{"formula": "cubic Ni₃Si", "sg": "Pm3̄m", "case": "Mo impurity, chemical potentials bounded by the elemental phases or spontaneous vacancy formation, competing compounds not considered", "xc": "RPBE on r2SCAN geometries", "remark": "not checked against measurements", "Ni-rich equilibrium activation enthalpy of interstitial diffusion, with its most stable site as the zero of energy [eV]": 5.48, "Si-rich equilibrium activation enthalpy of interstitial diffusion, with its most stable site as the zero of energy [eV]": 4.69}
{"formula": "α-quartz SiO₂", "sg": "P3₂21", "case": "S-O pair (S_O–Oᵢ), charge -1, spin 1/2, about C1 symmetry, nucleus: O with 2 Si at 1.59 to 1.77 Å, part of the defect, 2.4 Å from the atom with the most spin", "xc": "HSE", "remark": "this charge is never the stable one; the sign means little, as η is near 1", "CQ(¹⁷O) [MHz]": 4.20, "ηQ": 0.96}
{"formula": "o-HfO₂", "sg": "Pca2₁", "case": "C-C pair (C_O–C_O), charge state -1, 4-fold coordinated O site, C1 symmetry", "xc": "PBEsol at r2SCAN's lattice", "bond length r(C–C) in the defect center [angstrom]": 1.472}
{"formula": "TiN/o-Hf₀.₅Zr₀.₅O₂/TiN stack in short circuit ((001)-oriented Pca2_1 film, Ti-terminated (111) electrodes)", "case": "8-cation-plane film, ordered alloy, TiN (rock salt) strained in-plane to the film, abrupt interfaces, single domain, P referenced to cubic fluorite, Ta replacing the metal in the electrode's interfacial plane at the top interface, P pointing toward the top interface", "xc": "TASK on r2SCAN+rVV10 geometries", "remark": "not checked against measurements", "normal component of the electric field within the film (negative if directed against the polarisation) [MV/cm]": 2.5}
{"formula": "4H-SiC", "case": "Ti-H pair (Ti_Si–Hᵢ), 4H polytype, charge 0, spin 1/2, on the quasi-cubic site of Si, about Cs symmetry, nucleus: Si with 4 C at 1.84 to 1.93 Å, 2.83 Å from the atom with the most spin", "xc": "r2SCAN on HSE06 geometries", "remark": "this charge is never the stable one; the isotropic part lacks core polarization", "Si-29 contact hyperfine constant [MHz]": -45.1, "anisotropic HF interaction constant b for ²⁹Si (defined by A∥ = a + 2b) [MHz]": -1.44}
{"formula": "monoclinic ZrO2", "sg": "P21/c", "case": "F on O's site next to Hf on Zr's site, charge 0, spin 1/2, on the O site with 3 Zr at a mean 2.09 Å, about C1 symmetry, nucleus: Zr with 7 O at 2.04 to 2.28 Å, 3.37 Å from the atom with the most spin", "xc": "PBEsol on HSE06 geometries", "remark": "hardly checked against measurements for such a metal; much of the isotropic part may be the PAW potential's error; the isotropic part is numerically unsure by about 3 MHz; the orbital term is left out, and may be large; the isotropic part lacks core polarization", "isotropic ⁹¹Zr HFCC [MHz]": 6.67}
{"formula": "dissociation of adsorbed (CH₃)₂NNH₂ into adsorbed CH₃N(CH₂)NH₂ and H on the Ru(0001) surface precovered with 1.9 MeCp ligands per nm²", "case": "A = 1.59 nm²", "xc": "rev-vdW-DF2", "remark": "this method missed its lab check on clean surfaces' barriers; the clean surface's cell may differ in width", "change in transition-state energy from the clean surface, with both energies relative to the gas [eV]": 0.56}
{"formula": "GaP", "case": "substitutional Si on the P site (Si_P), charge 0, spin 1/2, about Cs symmetry, nucleus: Ga with 3 P at 2.35 to 2.39 Å and 1 Si at 2.37 Å, 2.37 Å from the atom with the most spin, mean of 2 alike", "xc": "DD-PBE0 on HSE06 geometries", "remark": "probably depends on the cell's size; sensitive to the k-mesh", "atomic spin population (Voronoi partitioning) [electrons]": 0.015}
{"formula": "reactant complex (RC) for the abstraction Sn(CH₃)₄(g) + O(g) → Sn(CH₂)(CH₃)₃(g) + OH(g)", "case": "triplet spin state", "xc": "ωB97X-D3(BJ)", "r_C–H (bond cleaved in the reaction) [angstrom]": 1.10, "C-H Mayer bond order (bond broken by the reaction)": 0.95, "O–H distance (bond formed in the reaction) [angstrom]": 2.56, "Mayer bond order of the O–H bond formed in the reaction": 0.00}
{"formula": "zircon (ZrSiO₄)", "case": "La-vacancy pair (La_Zr–V_O), charge +1, atom: Zr with 7 O at 2.05 to 2.41 Å, 2.5 Å from the defect", "xc": "PBEsol ΔSCF on r2SCAN geometries", "remark": "such values missed their lab check, which had only other elements", "Zr 3d core-level binding energy shift from the defect-free crystal [eV]": 0.47}
{"formula": "CH₃CH₂OH(ads) → CH₃CHOH(ads) + H(ads) on acetylacetonate-covered Mo(110) (2.3 ligands/nm²)", "case": "1.75 nm² cell, acac: acetylacetonate", "xc": "harmonic transition-state theory on rev-vdW-DF2", "remark": "this method missed its lab check on clean surfaces' barriers; the layer has a lower arrangement that the search missed; any barrier to entering the layer is left out", "log10 of the reactive sticking coefficient at 300 °C, neglecting site blocking by the layer": -5.0}
{"formula": "amorphous In-Ga-Zn oxide (In:Ga:Zn = 1:3:6)", "case": "Ga atom (bonded to 4 O; 2.65 Å from the defect) at interstitial H (charge -1; as a hydroxyl; nearest metals Zn at 2.4 Å, Ga at 2.4 Å, Zn at 2.5 Å, Zn at 2.6 Å and Ga at 2.6 Å)", "xc": "HSE06 on r2SCAN geometries", "remark": "such values missed their lab check; a learned potential made the glass; metals trap two of the electrons, and in HSE06 such forms are almost never as stable as charge +1; includes a lasting rearrangement of the glass", "gallium-71 quadrupolar coupling C_Q [MHz]": 17.5}
{"formula": "amorphous In-Zn oxide (In:Zn = 1:1)", "case": "O atom (of a hydroxyl; neighbours In at 2.08 Å (which has 5 O), In at 2.32 Å (6 O), In at 2.39 Å (6 O); H at 1.013 Å; 1.01 Å from the defect) at interstitial H (charge +1; as a hydroxyl; nearest metals Zn at 2.5 Å, In at 2.6 Å, In at 2.6 Å, In at 2.7 Å and In at 3.1 Å), 1 eV broadening, energy scale calibrated to ZnO's measured peak", "xc": "LAK with a full core hole on r2SCAN geometries", "remark": "not checked against measurements; a learned potential made the glass; includes a lasting rearrangement of the glass", "O K-edge absorption cross section at the 1st of 3 peaks [Mb]": 0.86, "σ_peak (O K-edge, 2nd of 3 peaks) [Mb]": 1.11, "O K-edge NEXAFS cross section at the 3rd of 3 maxima [Mb]": 0.84}
{"formula": "ligand exchange [Hf(OH)₄(H₂O)₂] + C₆H₉N₃O₂ → [Hf(C₆H₈N₃O₂)(OH)₃(H₂O)] + 2 H₂O in water", "case": "ligand, in any protonation state: L-histidinate", "xc": "ωB97M-V/SMD//B3LYP-D4 with no outer waters", "remark": "not checked against measurements, and ωB97M-V/SMD's mean absolute error on binding constants is 9.3 log units", "log K at 25 °C": 7.7, "standard reaction Gibbs energy at 25 °C [kJ mol⁻¹]": -44.0}
{"formula": "zircon-type HfSiO₄", "case": "Al-F pair (Al_Si–F_O), charge -1, spin 1/2, about Cs symmetry, nucleus: O with 1 Si at 1.60 Å and 2 Hf at 2.14 to 2.18 Å, 2.14 Å from the atom with the most spin", "xc": "HSE", "remark": "this charge is never the stable one", "¹⁷O A_iso [MHz]": 8.52, "¹⁷O anisotropic HFCC A_aniso (A∥ = A_iso + 2A_aniso) [MHz]": -2.17, "atomic spin population (Voronoi partitioning) [electrons]": 0.051, "local s-channel spin population (PAW-sphere projection) [electrons]": -0.001, "site-projected net spin of p character (PAW sphere) [electrons]": 0.001}
{"formula": "strontium- and germanium-codoped wurtzite AlN, with 8.33% and 8.33% of cation sites occupied, respectively", "case": "zero stress, single Al₄₀Sr₄Ge₄N₄₈ SQS, lowest-energy unconstrained switching path found, 48 f.u. reversed", "xc": "HSE06 on r2SCAN+rVV10 geometries", "remark": "not checked against measurements", "switching barrier Eb [meV per formula unit]": 77.3}
{"formula": "atomic N adsorbed on fluorinated hexagonal La2O3(0001), with 15.0 F per nm²", "case": "areal density of adsorbates: 0.83 nm⁻²", "xc": "r2SCAN+rVV10", "remark": "one of several forms of this termination; the surface is metastable, as it has a lower form; a bond of the surface opens", "surface distortion energy [eV]": 1.80, "E_int between the deformed adsorbate and surface [eV]": -3.78, "non-local dispersion part of the adsorption energy [eV]": -0.14, "ZPE change on adsorption [eV]": 0.10, "highest harmonic wavenumber of the adsorbate [1/cm]": 1166}
{"formula": "splitting of the Ge-Ge bond by HF under aqueous conditions in the Ge(GeH₃)(OH)₂-GeH₃ cluster representing germanium", "case": "4 additional explicit water molecules, 1 M etchant, associative mechanism", "xc": "ωB97M-V/SMD//B3LYP-D4", "remark": "this method missed its lab check; ωB97M-V's barriers for Ge and SiGe are far above those from measured etch rates", "ΔG‡ at 25 °C (maximum rise in G from the reactants or any prior minimum) [kJ mol⁻¹]": 129.5, "common logarithm of the transition-state theory (TST) rate per bond per second in 1 molar etchant at 25 °C": -9.9, "per-bond log_10(k_TST/L mol⁻¹ s⁻¹) at 25 °C in the dilute limit": -9.9}
{"formula": "bixbyite In₂O₃", "sg": "Ia3̄", "case": "Al-Si pair (Al_In–Si_In), charge +1, C1 symmetry, local vibrational mode: the 2nd highest of 8 found about its light atoms, mainly a stretch of O-Si", "xc": "r²SCAN", "remark": "its lab check passed, but had no case like this; the structure may be metastable in r2SCAN; the defect has a further local mode, which wasn't calculated", "harmonic vibrational frequency shift on substituting ³⁰Si for the defect's ²⁸Si [1/cm]": -5.3}
{"formula": "hydroxylated α-Al₂O₃(0001) slab bearing 15.3 bridging OH per square nanometer of surface", "case": "band of the skeletal bend at C bonded to O and Ru (mixed with the skeletal bend at Ru bonded to six C and O; the higher in wavenumber of 2 such; one mode per cell) at the reacting site after the step Ru(chd)(CO)3 → Ru(chd)(CO)2* + CO (chd = 1,3-cyclohexadiene), simulation cell of 1.4 nm²", "xc": "r2SCAN+rVV10", "remark": "the product may have lower forms; less sure, as it couples to atoms that were held", "band composition (share of the assigned motion) [%]": 31}
{"formula": "vacant Ge site near the interface between a SiO₂ layer and the underlying Si₀.₅Ge₀.₅(001) held at the in-plane lattice constant of Si", "case": "3.7 Å from interface 1 on the Si₀.₅Ge₀.₅ side, at a site with 1 Ge and 3 Si nearest neighbours", "xc": "r²SCAN", "remark": "one site in one model; shallow levels aren't counted", "equilibrium trap charge state with the Fermi level at Ev of Si₀.₅Ge₀.₅ [e]": 0.00, "equilibrium charge state with EF at the conduction band edge of Si₀.₅Ge₀.₅ [e]": -1}
{"formula": "InAl3P4", "sg": "P-43m", "case": "Ag on In's site, an ordered alloy", "xc": "r²SCAN", "nearest-neighbour Ag–P distance, charge state -1 [angstrom]": 2.47, "Ag off-site displacement, q = -1 [angstrom]": 0.01, "nearest-neighbour Ag–P distance, charge state -2 [angstrom]": 2.47, "Ag off-site displacement, q = -2 [angstrom]": 0.00}
{"formula": "reaction HfCp(NH)* → Hf(Cp)* + NH* on Hf/N-terminated HfN(100)", "xc": "r2SCAN+rVV10//rev-vdW-DF2", "remark": "this method puts whole depositions too far uphill", "ΔrE for separately adsorbed species [eV]": 1.97}
{"formula": "amorphous In-Ga mixed oxide with a molar In-to-Ga ratio of 1:1", "case": "Ga atom (bonded to 4 O; 2.40 Å from the defect) at interstitial H (charge -1; as a hydroxyl; nearest metals Ga at 2.4 Å, In at 2.5 Å, In at 2.6 Å, Ga at 2.6 Å and Ga at 2.8 Å)", "xc": "HSE06 on r2SCAN geometries", "remark": "such values missed their lab check; a learned potential made the glass; it may ionize in a larger cell; metals trap two of the electrons, and in HSE06 such forms are almost never as stable as charge +1; includes a lasting rearrangement of the glass", "gallium-71 quadrupolar coupling C_Q [MHz]": -9.4}
{"formula": "gaseous BrO2", "case": "name: bromine dioxide", "xc": "binary-encounter-Bethe (BEB) theory on G0W0 levels//ωB97X-D3(BJ)", "remark": "not checked against measurements", "total ionization cross section at an incident electron energy of 12 eV [Å²]": 0.0768, "total ionization cross section at an incident electron energy of 15 eV [Å²]": 0.623, "total ionization cross section at an incident electron energy of 20 eV [Å²]": 1.91, "total ionization cross section at an incident electron energy of 30 eV [Å²]": 3.98, "total ionization cross section at an incident electron energy of 50 eV [Å²]": 5.97, "total ionization cross section at an incident electron energy of 70 eV [Å²]": 6.60}
{"formula": "reaction Al(CH₃)₂ClI* → Al(CH₃)ClI* + CH₃* on Al/Cu-terminated η2-CuAl(001) (axes b < c < a)", "xc": "optB88-vdW//rev-vdW-DF2", "remark": "this method puts whole depositions too far uphill", "ΔrE for separately adsorbed species [eV]": -0.51}
{"formula": "Br-substituted β-Si₃N₄(101̄0) (1.5 N nm⁻² removed from the bare surface, 3 Br added per N removed)", "case": "cell area 1.32 nm²", "xc": "HSE06//r2SCAN+rVV10", "remark": "a rebuilt layer, which a real surface needn't reach", "valence band maximum of the slab's upper half relative to vacuum [eV]": -6.73, "LUMO level of the upper half of the slab relative to vacuum [eV]": -2.71}
{"formula": "amorphous In-Ga oxide (In:Ga = 2:1)", "case": "O atom (neighbours Ga at 1.88 Å (which has 4 O), In at 2.09 Å (5 O), In at 2.13 Å (5 O); 2.59 Å from the defect) at an O vacancy (charge +2; the missing O was bonded to 4 In; nearest metals In at 2.1 Å, In at 2.2 Å, In at 2.4 Å, In at 2.7 Å and In at 3.2 Å), 1 eV broadening, energy scale calibrated to ZnO's measured peak", "xc": "LAK with a full core hole on r2SCAN geometries", "remark": "such values missed their lab check; a learned potential made the glass", "O K-edge absorption onset at a cross section of 0.25 Mb [eV]": 531.25, "O K-edge XAS centroid (528–548 eV) [eV]": 538.37, "O K-edge XAS peak position (1st of 5 peaks) [eV]": 533.7, "O K-edge XAS peak position (peak 2 of 5) [eV]": 535.6, "oxygen K-edge NEXAFS peak position (3rd peak out of 5) [eV]": 537.2, "E_peak (O K-edge XAS, peak 4 of 5) [eV]": 539.8}
{"formula": "AlN", "case": "Ge-S pair (Ge_Al–S_N), charge -1, spin 1/2, about Cs symmetry, nucleus: Al with 4 N at 1.86 to 1.91 Å, 3.18 Å from the atom with the most spin, mean of 2 alike", "xc": "PBEsol on HSE06 geometries", "remark": "the isotropic part lacks core polarization", "isotropic component of the aluminum-27 hyperfine interaction [MHz]": 9.98, "²⁷Al dipolar hyperfine coupling b (A∥ = a_iso + 2b) [MHz]": 0.45}
{"formula": "pristine Cu₂O(111)", "case": "surface Cu atom (bonded to O, and to N of the adsorbate; 0.5 Å below the adsorbate-free surface's top heavy atom) beside intact adsorbed pyridine, adsorbed at an areal density of 0.81/nm²", "xc": "r2SCAN ΔSCF on r2SCAN+rVV10 geometries", "remark": "its lab check passed, but had no case like this; another termination may be more stable; the surface is metastable, as it has a lower form; includes a rearrangement of the slab; less sure for a transition metal in a compound", "EB(Cu 2p3/2) − EB(substrate Cu 2p3/2) [eV]": 0.53, "Cu 2p3/2 CLS in the initial-state approximation, relative to the substrate peak [eV]": 0.23, "final-state relaxation term in BE(Cu 2p3/2) − BE(substrate Cu 2p3/2) [eV]": 0.30}
{"formula": "In-Ga-Zn oxide (amorphous, 1:2:1 metal atomic ratio)", "case": "Ga atom (bonded to 4 O; 3.71 Å from the defect) at interstitial H (charge -1; as a hydroxyl; nearest metals In at 2.5 Å, Zn at 2.6 Å, In at 2.7 Å, In at 2.7 Å and Zn at 2.8 Å)", "xc": "r²SCAN", "remark": "not checked against measurements; a learned potential made the glass; it may ionize in a larger cell; metals trap two of the electrons, and in HSE06 such forms are almost never as stable as charge +1; includes a lasting rearrangement of the glass; without the cell's charged background, about 0.2 eV higher per unit of positive charge; with the core hole its sign may differ", "initial-state gallium 1s core-electron binding energy minus its mean value in the film without defects [eV]": -0.07, "defect-induced initial-state shift in the Ga 1s binding energy of the same atom [eV]": 0.03}
{"formula": "dissociation of adsorbed Al(C₂H₅)₂I into adsorbed Al(C₂H₅)I and C₂H₅ on the Al-terminated (110) surface of D0₂₃ ZrAl₃", "xc": "rev-vdW-DF2", "remark": "this method missed its lab check; no saddle, as the path falls straight to the products; a reactant or product has no intact minimum; further bonds break past the saddle", "highest energy on the proposed pathway, relative to the vapor-phase reactant [eV]": -1.78}